Simulation summary

LDA gives Ti2VWMn4 in R-3m a net spin moment of 0.0 μ_B/atom.

LDA predicts that Co6PtNi in P-6m2 has a net spin moment of 1.3 μ_B/atom.

PBE predicts that Heusler Ru2FeSi (remark: doubtful) has a net spin moment of 1.0 μ_B/atom.

AM05 predicts that Co in Fm-3m has a net spin moment of 1.6 μ_B/atom. When Co (Fm-3m) is measured, the saturation moment per atom is 1.7 μB (fcc, bulk phase value).